{"compound": "K-Pd-In compound KPd₂In₃", "space_group": "Cmcm", "method": "r2SCAN+rVV10", "crystal density [g cm⁻³]": 6.94, "decomposition energy (negative if stable) [meV/atom]": 33, "cohesion energy [eV/atom]": 3.39, "density of states at the Fermi level [per eV per atom]": 0.41}